Calculated properties

We ran rev-vdW-DF2 on MoBr4_ad on the Si termination of tetragonal MoSi2(112) already bearing Cl adatoms at an areal density of 8.1 nm⁻² (lateral cell area: 1.24 nm²) (remark: this method missed its lab check on clean surfaces; the surface itself rearranges; the layer has a lower arrangement that the search missed; may include a further rebuilding of the surface) and found that its adsorbate binding energy (negative = attractive) is -0.45 eV.
When an O atom (in CO; bonded to C; one of 2 alike) of the adsorbed product of the step Co(C5H5)(CO)* → Co(C5H5)* + CO* (earlier: CoCp(CO)2 dissociates at its bond to CO) on bare Cu(111) (coverage 1.14 per nm²) is calculated with r2SCAN on r2SCAN+rVV10 geometries (remark: may be in another magnetic state; the product may have lower forms), the Q_Bader of O (ground state) is -1.09 e, the QTAIM charge of O in the presence of the core hole, including the hole's charge is -0.73 e and the extra electrons in the adsorbate's Bader volumes with the core hole relative to the ground state (overestimate of charge transfer) is 1.02.
We ran HSE06 on r2SCAN geometries on an O atom (bonded to 3 In and 2 Zn at 2.00 to 2.54 Å) in amorphous indium zinc oxide with an atomic In:Zn ratio of 2:1 (quenched structure 5, no defects) (remark: such values missed their lab check; a learned potential made the glass) and found that its ¹⁷O quadrupolar coupling constant C_Q is 2.83 MHz.
We ran r2SCAN meta-GGA on an O vacancy in the interfacial region between Al2O3 and the In-terminated InP(001) substrate (0.1 Å into the amorphous Al2O3 from interface 1, the upper cation-terminated (001) face of InP against Al2O3, at a site bonded to 1 Al + 2 In, Fermi level at the VBM of InP, against O2 molecules) (remark: one site in one model; includes a wider rearrangement of the stack; not converged with the cell's size; not checked against measurements) and found that its formation energy of the defect with charge q = +1 is 4.55 eV.
We ran HISS + transition-state theory with a kT/h prefactor on a Si dangling bond (backed by two Si and one O) near the interface of SiO2 on Si(001) (model 3) (0.7 Å into the Si from interface 2, total charge 0, reaction: Si-H + H′2 → Si-H′ + HH′) (remark: one path at one site in one model; the products have a lower arrangement; the same calculation in HSE06 missed its lab check) and found that its log10 of the reverse-reaction rate per second with zero-point vibrational energy correction, 125 °C is -5.9 and its log10 of the reverse-reaction rate per second with zero-point vibrational energy correction, 400 °C is 2.0.
We ran ωB97M-V/SMD//B3LYP-D4 with 12 explicit outer waters on aqueous [Ag(C2H3O2)2(H2O)]⁻ (T-shaped, singlet, ligand bound by 2 carboxyl O; ligand, in any protonation state: acetate) and found that its total intrinsic atomic orbital (IAO) charge on the outer waters is -0.37 e.
We ran HSE06 hybrid DFT on B_Si–Al_Si in zircon-type HfSiO4 (charge -1, spin 1/2, about Cs symmetry, nucleus: Hf with 8 O at 2.08 to 2.36 Å, 2.36 Å from the atom with the most spin) (remark: the isotropic part lacks core polarization) and found that its ¹⁷⁷Hf A-tensor eigenvalue of smallest magnitude is -9.94 MHz, its intermediate-magnitude principal value of the ¹⁷⁷Hf hyperfine tensor is -10.2 MHz and its principal component of A(¹⁷⁷Hf) with the largest absolute value is -11.6 MHz.
When CH2CCHCHCHCCH on the (100) surface of rhodium is calculated with detailed balance with unit sticking on rev-vdW-DF2 (remark: this method missed its lab check on binding energies), the log10 of the desorption rate constant in s⁻¹ at 200 °C is -48.7, the log10 of the desorption rate constant in s⁻¹ at 300 °C is -36.4 and the log10 of the desorption rate constant in s⁻¹ at 400 °C is -27.8.
When the gas-phase dissociative ionization e⁻ + Ru(NH2)(hfac)(CO)2 → Ru(NH2)(CO)2⁺ + hfac + 2 e⁻ (hfac: hexafluoroacetylacetonato) is calculated with B2GP-PLYP-D3(BJ)//ωB97X-D3(BJ) (remark: not checked against measurements; a ground state's spin is unsure), the minimum energy thermochemically required for the reaction at 0 K is 11.88 eV.
When an O atom (bonded to 4 Zn at 1.92 to 2.16 Å) in amorphous gallium zinc oxide with an atomic Ga:Zn ratio of 1:2 (quenched structure 3, no defects) is calculated with HSE06 on r2SCAN geometries (remark: such values missed their lab check; a learned potential made the glass), the ¹⁷O quadrupolar coupling constant C_Q is -1.29 MHz.
When an In atom (bonded to 6 O; 2.86 Å from the defect) at interstitial H (charge -1; as a hydroxyl; nearest metals Zn at 2.4 Å, Zn at 2.4 Å, Zn at 2.6 Å, Zn at 2.8 Å and In at 2.9 Å) in amorphous In-Zn oxide (In:Zn = 1:5) is calculated with r2SCAN meta-GGA (remark: such values missed their lab check, which had only other elements; a learned potential made the glass; it may ionize in a larger cell; metals trap two of the electrons, and in HSE06 such forms are almost never as stable as charge +1), the nuclear quadrupole interaction constant C_Q(¹¹⁵In) is -62 MHz and the EFG asymmetry parameter η is 0.62.
When Ru-site La in amorphous Ru37Ta37N26 (mean across local environments, one per site) is calculated with RPBE on r2SCAN geometries (remark: not checked against measurements; a learned potential made the glass; some hops differ from the host atom's; only 1 site gave a value; sites were chosen for an easy hop of the host's atom), the impurity–vacancy binding energy with a neighboring V_Ru (positive values mean attraction) is 0.62 eV.
When C_N–B_Si in sinoite (Si2N2O) (charge -1, spin 1/2, about C1 symmetry, nucleus: C with 1 B at 1.63 Å and 2 Si at 1.81 Å, part of the defect and with the most spin) is calculated with HSE06 hybrid DFT, the isotropic ¹³C hyperfine coupling constant is 64.6 MHz, the ¹³C anisotropic hyperfine parameter b (A∥ = a + 2b) is 67.1 MHz, the integrated spin magnetization in the atom's Voronoi volume is 0.793 electrons, the l = 0 projected spin population in the atom's PAW sphere is 0.022 electrons and the local p-channel spin population (PAW-sphere projection) is 0.374 electrons.
When tetragonal (P42/nmc) Hf0.5Zr0.5O2 with Gd on 6.25% of the cation sites, Si on 3.12% of the cation sites and compensating vacancies on 1.56% of the O sites (stress-free, one quasi-random Zr15Hf14Gd2SiO63 cell) is calculated with r2SCAN+rVV10 (remark: not checked against measurements), the bulk modulus (Voigt–Reuss–Hill average) is 198 GPa and the shear modulus (Voigt–Reuss–Hill average) is 64 GPa.
We ran harmonic transition-state theory on optB88-vdW//rev-vdW-DF2 on the reaction O2* → 2 O* on Ir(111) precovered with 1.9 hfac per nm² (1.61 nm² cell, hfac: hexafluoroacetylacetonate) (remark: the same calculation in rev-vdW-DF2 missed its lab check on clean surfaces' barriers) and found that its lg(k_fwd/s⁻¹) at 200 °C is 12.7, its lg(k_fwd/s⁻¹) at 300 °C is 12.8, its lg(k_fwd/s⁻¹) at 400 °C is 12.8 and its log10 of the reverse reaction rate per site in s⁻¹ at unit coverages and 300 °C is -7.1.
We ran r2SCAN meta-GGA on F on O's site in amorphous InGaZnO4 of low density (5.24 g/cm³) (at an O site originally bonded to Zn at 1.99 Å, Zn at 2.00 Å, In at 2.05 Å, In at 2.16 Å) (remark: a learned potential made the glass; not checked against measurements; one site in one model; includes a lasting rearrangement of the glass) and found that its energy of reaction of ½F2 with the oxygen vacancy of charge 0 to give a filled site of charge +1 (Fermi level at the bottom of the conduction band, negative if energetically favourable) is -4.90 eV and its energy of reaction of ½F2 with the oxygen vacancy of charge +2 to give a filled site of charge +1 (Fermi level at the bottom of the conduction band, negative if energetically favourable) is -4.74 eV.
We ran HSE06 on r2SCAN geometries on diamond (Fd-3m structure) in which germanium substitutes for 0.781% of the carbon atoms (1.4×10²¹ impurities per cubic centimeter) (periodically repeated neutral dopants, lattice constants fixed at the undoped r2SCAN values, no SOC) (remark: this method missed its lab check) and found that its theoretical change in the gap between the host-like VBM and CBM on doping is -0.139 eV.
When interstitial H paired with Cl substituting for Mo in Mo in Im-3m (supercell with 108 lattice sites) is calculated with r2SCAN meta-GGA, the d(Cl–H) in the lowest-energy structure found is 2.20 angstrom.
When nickel at the coincidence-lattice interface of iridium (111) with the (0001) face of β-phase Si3N4 (1.60 nm² of interface per solute atom, surface cell ratio 25:3, relative rotation 30°, residual Si3N4 strain 3.2% / 3.2%) is calculated with DFT (PBEsol) (remark: the same calculation in r2SCAN missed its lab check; an idealized interface, with no sites tried inside the Si3N4; the fracture surfaces are metastable; includes a transfer of charge that parted faces wouldn't have), the Rice-Wang change in cleavage work per impurity atom (negative when embrittling), impurity left on the Si3N4 side of the cleaved interface is 1.22 eV.
We ran r2SCAN+rVV10 on one HF molecule in normal-density amorphous SiO2 generated by bond switching (remark: not checked against measurements; the glass is a bond-switching model) and found that its insertion energy at the most favorable site (from the gas phase, negative when bound, median across 5 cells) is -0.59 eV and its E_sol + ΔZPE (lowest-energy site, free-gas reference, negative if bound, median of 5 cells) is -0.52 eV.
When the reaction Ti(C6H6)2(g) + SiH3N(CH3)2(g) → TiSi(s) + 2 C6H6(g) + CH3NCH2(g) + 2 H2(g) is calculated with ωB97M-V with measured sublimation enthalpies and rev-vdW-DF2's formation energy of the solid (remark: this method missed its lab check), the 298 K reaction enthalpy is -1.11 eV.
When a Co_Al center in AlSb (charge state -1, 3 unpaired electrons, free-carrier scattering neglected, defect concentration 1 × 10²⁰ cm⁻³) is calculated with r2SCAN + T-matrix and Boltzmann transport (remark: this method missed its lab check on dopants that give free carriers; the defect's scattering is probably a little low; leaves out scattering by the defect's spin or reorientation), the mode-averaged phonon-defect scattering rate at 0.5 THz with only the interatomic force constants (IFCs) perturbed is 0.018 ns⁻¹, the mode-averaged phonon-defect scattering rate at 1 THz with only the interatomic force constants (IFCs) perturbed is 0.35 ns⁻¹, the mode-averaged phonon-defect scattering rate at 1.5 THz with only the interatomic force constants (IFCs) perturbed is 3.3 ns⁻¹, the mode-averaged phonon-defect scattering rate at 2 THz with only the interatomic force constants (IFCs) perturbed is 8.2 ns⁻¹ and the mode-averaged phonon-defect scattering rate at 3 THz with only the interatomic force constants (IFCs) perturbed is 9.2 ns⁻¹.
When Y_Zr–F_O in zircon-type ZrSiO4 (charge +1, spin 1/2, about C1 symmetry, nucleus: O with 1 Si at 1.66 Å and 2 Zr at 2.23 to 2.28 Å, 2.44 Å from the atom with the most spin) is calculated with DD-PBE0 on HSE06 geometries (remark: the sign means little, as η is near 1), the C_Q(¹⁷O) is 4.04 MHz.
We ran RPBE on rescaled r2SCAN geometries on the V_Al–He complex in Ni3Al in Pm-3m (12-fold Ni-coordinated He, E_f(V_Al) included, relative to He(g) and removed Al in its elemental phase) (remark: not checked against measurements; run without spin, though r2SCAN would give the crystal moments) and found that its heat of solution without zero-point correction is 5.14 eV and its ΔE_sol (with r2SCAN ZPE correction) is 5.21 eV.
We ran LAK on r2SCAN geometries on an O atom (bonded to 2 Ga and 1 Zn; 3.75 Å from the defect) at interstitial H (charge -1; as a hydroxyl; nearest metals Ga at 2.4 Å, Zn at 2.4 Å, Ga at 2.5 Å, Ga at 2.5 Å and In at 2.8 Å) in amorphous In-Ga-Zn-O (In:Ga:Zn = 1:4:1) (remark: such values missed their lab check; a learned potential made the glass; metals trap two of the electrons, and in HSE06 such forms are almost never as stable as charge +1) and found that its ¹⁷O quadrupolar coupling constant C_Q is 4.73 MHz.
We ran r2SCAN on r2SCAN+rVV10 geometries on the reaction Ge-Se + NH3 → Ge-NH2 + H-Se of one molecule with one Ge-Se bond in amorphous GeSe2 (lowest found in a search over such bonds) (remark: the same calculation in r2SCAN+rVV10 missed its lab check on reaction energies; a learned potential made the glass) and found that its overall reaction energy from the free gas molecule and guest-free glass to the product (negative if downhill) is 0.22 eV.
When S on C's site in C in Fd-3m (net spin 1 μB at charge +1 and 0 μB at charge 0) is calculated with HSE06 hybrid DFT (remark: such values missed their lab check), the structural relaxation energy of the q = +1 state from the atomic positions of the q = 0 state is 0.56 eV, the mean number of phonons emitted (Huang–Rhys factor) on relaxing in charge state +1 from the charge 0 geometry is 10, the 1D effective phonon energy ħΩ, charge +1, +1/0 CCD is 55 meV, the structural relaxation energy of the q = 0 state from the atomic positions of the q = +1 state is 0.56 eV, the mean number of phonons emitted (Huang–Rhys factor) on relaxing in charge state 0 from the charge +1 geometry is 8.5 and the 1D effective phonon energy ħΩ, charge 0, +1/0 CCD is 66 meV.
We ran DD-PBE0 on HSE06 geometries on a Co_Ti center in anatase TiO2 in I41/amd (charge +2, spin 3/2, about C1 symmetry, nucleus: O with 3 Ti at 1.91 to 2.00 Å, 4.19 Å from the atom with the most spin) (remark: a lower, rearranged state exists) and found that its a_iso(¹⁷O) is -1.92 MHz, its ¹⁷O anisotropic hfi parameter (A∥ − a)/2 is -1.83 MHz, its C_Q(¹⁷O) is -1.09 MHz and its integrated spin magnetization in the atom's Voronoi volume is 0.030 electrons.
When Al/Pt(111) (single adatom, 3% biaxial tensile strain) is calculated with RPBE (remark: the same calculation in r2SCAN+rVV10 missed its lab check on metal adatoms; the program warned about an electronic state), the energy of adsorption from the free atom (negative for stable adsorption) is -4.641 eV.
We ran LAK on r2SCAN geometries on an O atom (bonded to 1 In and 2 Zn; 2.51 Å from the defect) at interstitial H (charge -1; as H on metal; nearest metals Zn at 1.8 Å, In at 1.8 Å, Zn at 3.2 Å, Ga at 3.4 Å and Ga at 3.7 Å) in amorphous In-Ga-Zn-O (In:Ga:Zn = 4:1:1) (remark: such values missed their lab check; a learned potential made the glass; usually not the lowest form at this charge; includes a lasting rearrangement of the glass) and found that its ¹⁷O quadrupolar coupling constant C_Q is 4.48 MHz.
We ran r2SCAN meta-GGA on Si3Ge:As (P-4m2, [As] = 3.8×10²⁰ cm⁻³, 1.04% of Si sites) (ordered alloy host, neutral dopants in a periodic supercell, site with 2 Si and 2 Ge neighbors, lattice fixed at undoped r2SCAN values, C_2v site) (remark: not checked against measurements; another form is close in energy, and other methods may prefer it) and found that its change in the Fermi level's height above the CBM on including SOC (rigid bands of the undoped host filled with as many electrons) is -0.001 eV.
We ran DD-r2SCAN + one-dimensional multiphonon theory with HSE06 coupling on an Au_Hf center in ordered Hf0.5Zr0.5O2 in Pc (total magnetic moment 0 μB for q = -1 and 1 μB for q = -2) (remark: such values missed their lab check badly, and real capture can be far faster) and found that its σ_n (direct multiphonon, 300 K, q = -1) is 5.6e-22 cm².